[a learned potential, quasi-harmonic to first order, on a structure that the potential relaxed and DFT didn't] tetragonal GdNi4B4 (P42/n): thermal expansion coefficient along the c axis at 300 K from a machine-learned potential = 10.5 10⁻⁶/K